NiCu3 (I4/mmm)
functional: r2SCAN+rVV10
volume: 11.0 Å³ per atom

Sn2CaBr6 (#166)
functional: DFT (LDA)
volume: 30.6 Å³ per atom